Within r²SCAN, RhGeTe [Pbca, No. 61] is found to have a band gap pressure coefficient of 0.6 meV/GPa, a calculated volumetric deformation potential of the energy gap of -0.08 eV, a calculated direct-gap volume deformation potential a$_V$ of 0.80 eV and a bulk modulus of elasticity of 118 GPa.
Within r²SCAN, BaAuScSe$_2$S [Cmcm, No. 63] is found to have a band gap pressure coefficient of -21.8 meV/GPa, a calculated volumetric deformation potential of the energy gap of 1.25 eV, a calculated direct-gap volume deformation potential a$_V$ of 1.01 eV and a bulk modulus of elasticity of 57.5 GPa.